DFT results

r2SCAN meta-GGA predicts that orthorhombic AlIn<sub>2</sub>N<sub>3</sub> (Cmc2<sub>1</sub>, #36) has a maximum thickness-extensional electromechanical coupling k_t² of 6.0 %, a maximum longitudinal piezoelectric coefficient d<sub>33</sub> of 7.35 pC/N, an e<sub>33</sub>,max of 1.38 C/m2, a maximum effective transverse piezoelectric coefficient e<sub>31</sub>,f of 1.08 C/m2, a piezoelectric voltage coefficient g<sub>33</sub> along the direction of its maximum of 60.7 mV m/N and a largest ratio of the squared effective piezoelectric coefficient e<sub>31</sub>,f to the absolute permittivity of 10.2 GPa.
r²SCAN+U, with HSE06's ε∞ gives triclinic Na<sub>2</sub>LiMnCO<sub>7</sub>P (P1, #1) a maximum thickness-extensional electromechanical coupling k_t² of 2.8 % and a piezoelectric voltage coefficient g<sub>33</sub> along the direction of its maximum of 129.0 mV m/N.
r²SCAN+U, with HSE06's ε∞ gives brownmillerite (AlFeCa<sub>2</sub>O<sub>5</sub>) a maximum thickness-extensional electromechanical coupling k_t² of 0.8 %, a piezoelectric voltage coefficient g<sub>33</sub> along the direction of its maximum of 22.9 mV m/N, a largest ratio of the squared effective piezoelectric coefficient e<sub>31</sub>,f to the absolute permittivity of 4.8 GPa and a maximum thickness-shear electromechanical coupling coefficient k² of 2.6 %.
r²SCAN+U, with HSE06's ε∞ gives tetragonal V<sub>2</sub>CoK<sub>2</sub>O<sub>7</sub> (P-42<sub>1</sub>m, #113) a maximum thickness-extensional electromechanical coupling k_t² of 0.0 %, a piezoelectric voltage coefficient g<sub>33</sub> along the direction of its maximum of 15.7 mV m/N, a largest ratio of the squared effective piezoelectric coefficient e<sub>31</sub>,f to the absolute permittivity of 0.1 GPa and a maximum thickness-shear electromechanical coupling coefficient k² of 0.4 %.